Computed values

Within r²SCAN, a Ga atom (bonded to 4 O; 3.46 Å from the defect) at an O vacancy holding two H (charge +2; as one H on metal and a hydroxyl; the missing O was bonded to 3 Ga; nearest metals Ga at 1.9 Å, Ga at 2.3 Å, Ga at 2.5 Å, Ga at 2.7 Å and Ga at 2.9 Å) in amorphous Ga₂O₃ (a-Ga₂O₃) (remark: not checked against measurements; a learned potential made the glass; without the cell's charged background, about 0.2 eV higher per unit of positive charge; with the core hole its sign may differ) is found to have an initial-state ΔBE(Ga 1s) vs. the Ga mean in the defect-free film of 0.22 eV and a defect-induced initial-state shift in the Ga 1s binding energy of the same atom of 0.11 eV.
A Ga atom (bonded to 4 O; 2.91 Å from the defect) at an O vacancy with one H 3.0 Å away (charge -1; as H on metal; the missing O was bonded to 2 Ga and 2 Zn; the metals nearest to the vacant site are Ga at 1.1 Å, Ga at 1.7 Å, Zn at 2.5 Å, Ga at 3.2 Å and Zn at 3.4 Å) in amorphous gallium-zinc oxide (2:1 Ga:Zn) was studied in r²SCAN (remark: not checked against measurements; a learned potential made the glass; metals trap two of the electrons; includes a lasting rearrangement of the glass; without the cell's charged background, about 0.2 eV higher per unit of positive charge; with the core hole its sign may differ), where its initial-state ΔBE(Ga 1s) vs. the Ga mean in the defect-free film equals 0.14 eV and its defect-induced initial-state shift in the Ga 1s binding energy of the same atom equals -0.11 eV.
Within r²SCAN, a Ga atom (bonded to 4 O; 3.53 Å from the defect) at an O vacancy with one H 2.2 Å away (charge -1; as H on metal; the missing O was bonded to 1 Ga and 3 Zn; the metals nearest to the vacant site are Zn at 1.5 Å, Zn at 1.9 Å, Zn at 2.1 Å, Ga at 2.3 Å and Ga at 3.4 Å) in amorphous gallium-zinc oxide (1:1 Ga:Zn) (remark: not checked against measurements; a learned potential made the glass; the structure isn't a minimum in HSE06; metals trap two of the electrons; without the cell's charged background, about 0.2 eV higher per unit of positive charge; with the core hole its sign may differ) is found to have an initial-state ΔBE(Ga 1s) vs. the Ga mean in the defect-free film of -0.05 eV and a defect-induced initial-state shift in the Ga 1s binding energy of the same atom of -0.34 eV.
Within r²SCAN, a Ga atom (bonded to 4 O; 3.65 Å from the defect) at an O vacancy holding one H (charge +1; as H on metal; the missing O was bonded to 1 Ga and 2 Zn; nearest metals Ga at 1.8 Å, Zn at 1.9 Å, Zn at 2.6 Å, Zn at 3.4 Å and Ga at 3.4 Å) in amorphous gallium-zinc oxide (1:2 Ga:Zn) (remark: not checked against measurements; a learned potential made the glass; without the cell's charged background, about 0.2 eV higher per unit of positive charge; with the core hole its sign may differ) is found to have an initial-state ΔBE(Ga 1s) vs. the Ga mean in the defect-free film of 0.27 eV and a defect-induced initial-state shift in the Ga 1s binding energy of the same atom of 0.10 eV.